DFT results

Calculations on EtCOOH adsorbed on bare Ir(111) (adsorbed as the whole molecule, 0.98 per square nanometre) with vdW-DF2 (remark: the same calculation in r2SCAN+rVV10 missed its lab check) yield an adsorption energy (negative if bound) of -0.57 eV.
With RPBE//rev-vdW-DF2, we obtain for the Al(acac)(CH3)2/Co(0001) adsorption complex (acac: acetylacetonate) (remark: the same calculation in rev-vdW-DF2 missed its lab check) an adsorption energy E_ads (negative = bound) of 1.32 eV and an E_f (vs. Al(s), CH4(g), H2O(g), H2(g)) of 7.11 eV.
With ωB97M-V//r2SCAN+rVV10, we obtain for VCl4 adsorbed on hydroxylated α-Al2O3(0001) with 15.3 × 10¹⁴ bridging OH per cm² (adsorbed as the whole molecule, 0.73 per square nanometre) (remark: not checked against measurements; a bond of the surface opens) an adsorption energy (negative if bound) of -1.85 eV.
With rev-vdW-DF2, we obtain for Al(C2H5)2F adsorbed on Al-terminated Al3Ti(110) (remark: this method missed its lab check; some starts fell apart, so it may be short-lived) an adsorption energy E_ads (negative = bound) of -1.39 eV and an E_f (vs. Al(s), CH4(g), HF(g), H2(g)) of 0.12 eV.
Calculations on Hf(NEtMe)4 adsorbed on a free monolayer of MoS2, with one top S in 16 missing (adsorbed as the whole molecule, 0.72 per square nanometre) with HSE06-D3//r2SCAN+rVV10 (remark: not checked against measurements; the gap nearly closes, so it's sensitive to the cell and method) yield an adsorption energy (negative if bound) of -1.37 eV.
With r2SCAN+rVV10//rev-vdW-DF2, we obtain for cyclo[CH(CH3)CH2CH2CH2CH2] adsorbed on Ru(0001) (remark: the same calculation in rev-vdW-DF2 missed its lab check) an adsorption energy E_ads (negative = bound) of -0.96 eV and a formation energy referenced to gas-phase CH4 and H2 of 3.59 eV.
Calculations on aniline adsorbed on aminated monoclinic HfO2(001), with 3.8 bridging NH2 and 3.8 bridging OH per nm² (adsorbed as the whole molecule, 0.95 per square nanometre) with ωB97M-V//r2SCAN+rVV10 (remark: not checked against measurements; the surface is metastable, as it has a lower form) yield an adsorption energy (negative if bound) of -1.11 eV.
With RPBE//rev-vdW-DF2, we obtain for TaCl3 adsorbed on the N-terminated (10-11) surface of ε-TaN (remark: the same calculation in rev-vdW-DF2 missed its lab check; may be bound too weakly, as this method favours another spin) an adsorption energy E_ads (negative = bound) of -4.17 eV and a formation energy E_f with respect to solid tantalum and gaseous HCl and H2 of -4.36 eV.
With optB88-vdW//rev-vdW-DF2, we obtain for atomic F adsorbed on Si-terminated ZrSi2(021) (axes c < a < b) (remark: the same calculation in rev-vdW-DF2 missed its lab check) an adsorption energy E_ads (negative = bound) of -5.34 eV and a formation energy referenced to gas-phase HF and H2 of -1.55 eV.
Calculations on Si0.5Ge0.5(100)-(2×1) with H-capped dimers (one H per dimer atom) and adsorbed H2O (adsorbed as the whole molecule, 0.82 per square nanometre) with rev-vdW-DF2//r2SCAN+rVV10 (remark: not checked against measurements; one random arrangement of the alloy) yield an adsorption energy (negative if bound) of -0.22 eV.
Calculations on NH3* on bixbyite Y2O3(111) fluorinated to 9.3 F per nm² (adsorbed as the whole molecule, 0.52 per square nanometre) with r2SCAN+rVV10 (remark: not checked against measurements; one of several forms of this termination) yield an adsorption energy (negative if bound) of -1.01 eV.
Calculations on AlH(CH3)2 adsorbed on Al/Ni-terminated NiAl(110) with rev-vdW-DF2 (remark: this method missed its lab check) yield an adsorption energy E_ads (negative = bound) of -1.78 eV and a formation energy E_f with respect to solid aluminum and gaseous CH4 and H2 of 0.01 eV.